When substitutional Co on the Hf site in monoclinic hafnium(IV) oxide [P2_1/c, #14] (lowest formation energy configuration for each q) is calculated with DFT-r2SCAN (remark: the supercell may bias an open shell's anisotropy; not checked against measurements), the lowest principal value of the elastic dipole tensor for q = -1, EF = E_VBM (positive = expansive) is -6.6 eV, the P2 (principal elastic dipole components ordered P1 ≤ P2 ≤ P3, positive = expansive), q = -1, EF = E_VBM is -1.8 eV and the highest principal component of the elastic dipole tensor, P_max (charge state -1, Fermi level at the valence band maximum, positive for expansion of the host) is -0.6 eV.

We ran LAK + Boltzmann transport with a constant mean free path on Ni2GeP [Pbcm, #57] (crystal structure from r²SCAN, lattice constants ordered c < b < a) (remark: the same calculation in r2SCAN missed its lab check) and found that its ordinary low-field Hall coefficient RH for B ∥ a at 295 K (negative for electrons) is 1.35 ×10⁻¹⁰ m³/C, its ordinary low-field Hall coefficient RH for B ∥ b at 295 K (negative for electrons) is 0.611 ×10⁻¹⁰ m³/C, its RH (ordinary, B → 0, B ∥ c, T = 295 K, negative if electron-like) is -1.65 ×10⁻¹⁰ m³/C and its directional mean of the ordinary Hall coefficient for ωcτ ≪ 1 at 295 K (RH < 0 for electrons) is 0.102 ×10⁻¹⁰ m³/C.

We ran r²SCAN+rVV10 on single In atom on freestanding 1T-HfSe2 monolayer with two Se vacancies at nearest sites on opposite faces (remark: this method missed its lab check; may not be converged; the empty opening is metastable) and found that its ETS − E_free atom for penetration through the sheet is -1.57 eV, its energy of the penetration transition state referenced to bulk In is 1.07 eV and its energy difference between the penetration transition state and an adatom on the pristine sheet, positive if the transition state is higher is 0.60 eV.

When the aqueous conversion of [ZrF2(OH)3(H2O)]⁻ (octahedral, singlet) to [ZrF2(OH)3]⁻ (trigonal bipyramidal, singlet) (balanced by liquid water) is calculated with LC-ωPBE-D3(BJ)/SMD//B3LYP-D4 with no outer waters (remark: not checked against measurements), the ΔG°(25 °C) is 0.7 kJ mol⁻¹.

We ran CCSD(T)//ωB97X-D3(BJ) on the gas-phase EI fragmentation pathway NbOBr3 + e⁻ → NbBr3 + O⁺ + 2e⁻ (remark: not checked against measurements; some of this molecule's thresholds have a large triples correction) and found that its thermodynamic threshold energy at 0 K is 21.15 eV.

We ran r²SCAN on HSE06 geometries on substitutional P on the Si site in hafnium(IV) silicate [I4_1/amd, #141] (charge 0, spin 1/2, about C2 symmetry, nucleus: P with 4 O at 1.60 to 1.68 Å, part of the defect and with the most spin) (remark: this charge is never the stable one; the isotropic part lacks core polarization) and found that its isotropic ³¹P hyperfine coupling constant is 2937 MHz and its b(³¹P) (A∥ = a + 2b) is 127 MHz.

We ran RPBE//rev-vdW-DF2 on HCN(ads) on Ir(211) (remark: the same calculation in rev-vdW-DF2 missed its lab check) and found that its chemisorption or physisorption energy (negative if bound) is -1.42 eV and its formation energy referenced to gas-phase CH4, NH3 and H2 is 1.78 eV.

We ran optB88-vdW//r²SCAN+rVV10 on the reaction Hf(NMe2)4 → Hf(NMe2)3* + NMe2* (Hf(NMe2)4 = tetrakis(dimethylamido)hafnium) at a full inhibitor layer of diethyl sulfide (bound by Et2S → C2H5S* + C2H5*; 2.5 per nm²), less one molecule per cell, on bare Ru(0001) (1.57 nm² cell) (remark: not checked against measurements; the inhibitors move aside, over an unknown barrier; the top may be a constrained point on the way into the layer) and found that its ΔETS (vs. separated reactants) is -0.67 eV, its activation barrier from the adsorbed state is 0.69 eV and its transition-state energy difference between the inhibited and uninhibited surfaces (inhibited − uninhibited, each at its best site) is 1.89 eV.

We ran HSE06-D3(BJ)//r²SCAN+rVV10 on the reaction Hf(acac)* + F* + Sn(acac)2(g) → Hf(acac)2* + SnF(acac)(g) at the added Hf atom (originally bonded to 6 F) on HfF4(100) slab with one more HfF4 unit (lateral cell area of 1.52 nm²) (remark: not checked against measurements) and found that its reaction energy of the ligand's uptake is -0.80 eV.

When the reaction Cl* + AsH3 → AsH2* + HCl on Si0.5Ge0.5(100)-(2×1), with one Cl on each dimer atom (1.22 nm² cell) is calculated with HSE06-D3(BJ)//r²SCAN+rVV10 (remark: r2SCAN+rVV10 missed its lab check on barriers; one random arrangement of the alloy), the activation barrier from the adsorbed state is 0.89 eV and the ΔETS (vs. separated reactants) is 0.69 eV.

When the surface formed by adsorbing H atoms on bare amorphous InGaZnO4 at an areal density of 3.4 nm⁻² (lateral cell area of 1.16 nm²) is calculated with rev-vdW-DF2//r²SCAN+rVV10 (remark: a rebuilt layer, which a real surface needn't reach; one patch of a glass that a learned potential made), the change in vacuum level on surface modification, aligned to the potential in the slab interior is -0.84 eV.

We ran harmonic transition-state theory on optB88-vdW//rev-vdW-DF2 on CH2C* dissociation into CH2* and C* on the Ni/Si-terminated NiSi(111) surface (remark: the same calculation in rev-vdW-DF2 missed its lab check on barriers; the surface itself rearranges; the saddle has no imaginary mode on a rigid slab) and found that its log10(k_rev/s⁻¹) at 300 °C, per site at unit coverages is -3.2.

We ran r²SCAN+rVV10 on one silver atom on an unsupported 1T-phase HfSe2 monolayer with one selenium vacancy on the upper side (remark: this method missed its lab check) and found that its binding energy at the global-minimum site with respect to the free atom, positive if bound is 3.28 eV, its ETS − E_free atom for penetration through the sheet is -0.91 eV, its adsorption energy at the most stable site relative to bulk Ag, negative if more stable than the bulk is -0.11 eV, its energy of the penetration transition state referenced to bulk Ag is 2.26 eV, its energy at the most stable site relative to an adatom on the pristine sheet is -1.78 eV and its energy difference between the penetration transition state and an adatom on the pristine sheet, positive if the transition state is higher is 0.59 eV.

We ran r²SCAN-D4/SMD//B3LYP-D4 on the cleavage of the Ga–O bond by HF in water for the Ga(OH)2(H2O)-OGa(OH)2(H2O) cluster model of Ga2O3 (plus 3 explicit H2O, etchant conc. 1 M, route beginning with attachment of the incoming group to the metal) (remark: this method missed its lab check; the change with temperature is unreliable; the metal has fewer neighbors than in many solids, so may react far more easily than its film; the metal may hold too few waters; ωB97M-V's barriers on metals are below measured ones; forms with a further bridge, which can be much lower, were left out) and found that its log10 of the Eyring rate constant per bond (s⁻¹) at 80 °C and 1 M etchant is 8.2.

We ran DFT-r2SCAN on B at a vacancy trap on the Co sublattice of cobalt monoaluminide [Pm-3m, #221] (boron with 8 Al and 6 Co in its coordination shell) (remark: not checked against measurements; run without spin, though r2SCAN would give the crystal moments) and found that its interstitial B–vacancy binding energy without zero-point correction (positive = attractive) is 1.46 eV and its Eb of interstitial B to the vacancy (with ZPE, Eb > 0 for attraction) is 1.55 eV.

We ran HSE06 band edges on the r²SCAN+rVV10 line-up on a wurtzite Al0.67Sc0.33N(0001) thin-film capacitor with its top and bottom Pd(111) electrodes shorted together (8 cation layers, ordered zigzag chains of the minority cation, mismatch taken up by straining the fcc Pd, abrupt interfaces, no domain walls) (remark: this method missed its lab check) and found that its Φn (P pointing away from the interface) is 2.37 eV, its electron Schottky barrier height with polarization pointing toward the interface is 2.10 eV, its p-type Schottky barrier with polarisation pointing away from the interface is 1.77 eV and its hole barrier height for polarization directed toward the interface is 2.04 eV.

When the gas-phase ion-pair formation e⁻ + HfCp2(OMe) → HfCp2⁺ + OCH3⁻ + e⁻ is calculated with r²SCAN-D4//ωB97X-D3(BJ) (remark: not checked against measurements), the thermodynamic threshold energy at 0 K is 8.88 eV.

When gaseous Si2Me6⁺ (doublet, cation of: hexamethyldisilane) is calculated with ωB97X-D3(BJ), the center-to-ligand Si-C separation is 1.849 Å, the Si–Si separation is 2.601 Å, the C-Si-C angle (at the central atom) is 116 degrees, the smallest C-Si-Si angle (at the central atom) is 101 degrees and the largest C-Si-Si angle (at the central atom) is 102 degrees.

We ran r²SCAN+rVV10 on tetragonal Hf0.5Zr0.5O2 (P42/nmc) with cation sites 6.25% occupied by Y and O sites 1.56% vacant for compensation and 1.56% vacant uncompensated (fully relaxed, single Hf15Zr15Y2O62 SQS) (remark: this method missed its lab check; functionals disagree widely) and found that its mean static k value at fixed strain is 46.9, its smallest principal value of εr^S (static) is 21.0, its median principal value of the static relative permittivity tensor, constant strain is 54.6 and its highest principal static k value at fixed strain is 65.2.

When the Se + Mo system (two neutral atoms in free space) (different orbitals for different spins, lowest state found) is calculated with scalar-relativistic r²SCAN, the S² expectation value at an internuclear distance of 1.3 Å is 2.01, the S² expectation value at an internuclear distance of 1.4 Å is 1.01, the S² expectation value at an internuclear distance of 1.5 Å is 1.01, the S² expectation value at an internuclear distance of 1.6 Å is 1.01, the S² expectation value at an internuclear distance of 1.8 Å is 6.03 and the S² expectation value at an internuclear distance of 2 Å is 6.07.

When the gas-phase DEA reaction C2HF5 + e⁻ → CF3CHF⁻ + F (parent molecule: pentafluoroethane) is calculated with CCSD(T)//ωB97X-D3(BJ) (remark: not checked against measurements), the thermodynamic threshold energy at 0 K is 3.56 eV.

We ran DFT (LDA) on AlN (wurtzite), Mg content 16.7% and Ta content 8.33% of cation sites ((0001) film, +1% biaxial strain, one Al36Mg8Ta4N48 SQS) (remark: not checked against measurements) and found that its cell parameter a is 3.195 Å and its c-axis lattice constant is 4.940 Å.

We ran r²SCAN+rVV10 on the band of the rock of GeH3 bonded to Ge (2 modes per cell) at the reacting site after the step GeH4(g) → GeH3* + H* (at neighbouring atoms of two dimers in one row (bare Si and bare Ge)) on clean Si(001)-2×1 (2.4 nm² cell) (remark: the product may have lower forms) and found that its harmonic vibrational frequency of the band's lowest mode is 453 1/cm and its harmonic wavenumber of the highest mode in the band is 460 1/cm.

We ran r²SCAN+rVV10 on OsO4 adsorbed on bare Cu(111) (coverage 1.14 per nm², intact) (remark: this method missed its lab check) and found that its E_slab+ads − E_slab − E_ads,free is -1.51 eV.

When an added Al atom in borophosphosilicate glass, 3 B + 2 P per 14 Si (charge state +1, averaged over cells) is calculated with DFT-r2SCAN (remark: the glass is a bond-switching model), the Bader charge of Al in the initial-state minimum before the hop is 2.60 e, the initial-state total magnetic moment for migration is 0 μ_B, the nearest-neighbour distance of Al in the initial state of migration is 1.70 Å and the host strain energy at the start of the migration path is 9.86 eV.

When BH overlayer on Rh(211) (simulation cell of 1.07 nm² in the surface plane) is calculated with rev-vdW-DF2, the WF at 11.2 per nm² is 5.49 eV, the layer-averaged Bader charge of the adsorbates at a surface density of 11.2 nm⁻² is 0.17 e, the WF at 16.9 per nm² is 5.20 eV, the layer-averaged Bader charge of the adsorbates at a surface density of 16.9 nm⁻² is 0.17 e, the WF at 18.7 per nm² is 5.12 eV and the layer-averaged Bader charge of the adsorbates at a surface density of 18.7 nm⁻² is 0.15 e.

We ran DFT-r2SCAN on the (21-32) twin boundary of hexagonal close-packed Ti (remark: r2SCAN puts another bulk phase lower; may depend on the cell's size) and found that its maximum interstitial hole radius (hole center to nearest nucleus) is 2.07 Å.

We ran DFT-r2SCAN on an O atom (bonded to 3 Ga; 3.48 Å from the defect) at an O vacancy holding one H (charge +1; as H on metal; the missing O was bonded to 3 Ga; nearest metals Ga at 1.7 Å, Ga at 1.9 Å, Ga at 2.5 Å, Ga at 3.1 Å and Ga at 3.5 Å) in amorphous-phase Ga2O3 (remark: such values missed their lab check; a learned potential made the glass) and found that its oxygen-17 quadrupolar coupling C_Q is 5.86 MHz and its quadrupole asymmetry parameter η is 0.33.

When the dissociation of an isolated Al(O)H molecule into AlH and O⁻ upon capture of a free electron is calculated with ωB97M-V//ωB97X-D3(BJ) (remark: not checked against measurements), the thermodynamic threshold energy at 0 K is 3.62 eV.

We ran one-shot HSE06 on r²SCAN+rVV10 orbitals and geometries on an unsupported (010) nanosheet comprising 4 cationic layers of orthorhombic Pca21-ZrO2 (polar axis [001], no adsorbates) (remark: not checked against measurements; the k-mesh can miss a band edge) and found that its VBM depth below the mean vacuum level of the two faces is 8.14 eV, its EA (average of both surfaces) is 2.87 eV and its computed bandgap (counting any surface states) is 5.26 eV.

When the aqueous oxidation of the Si-C bond of Si(OH)3-CH2SiH3 (a cluster model of SiC or SiCO) by H2O2 with F⁻ (3 further explicit waters, etchant at 1 mol/L, its parts already together, multistep oxidation) is calculated with ωB97M-V/C-PCM//B3LYP-D4 (remark: this method missed its lab check), the Gibbs free energy of the reactant complex relative to the separated reactants at 25 °C is -0.8 kJ mol⁻¹, the relative Gibbs energy of the intermediate adduct (25 °C, separated reactants taken as zero) is 64.0 kJ mol⁻¹, the Gibbs energy of the second transition state relative to the separated reactants (C-O forms, Si-C breaks, O-O breaks and H transfer, 25 °C) is 154.6 kJ/mol and the G(product complex) − G(separated reactants) at 25 °C is -304.1 kJ mol⁻¹.

We ran PBE0-D3(BJ)//ωB97X-D3(BJ) on Cl⁻ formation from gaseous GeCl3(NH2) by electron-induced ion-pair dissociation, leaving GeCl2(NH2)⁺ (remark: not checked against measurements) and found that its thermodynamic threshold energy at 0 K is 7.99 eV.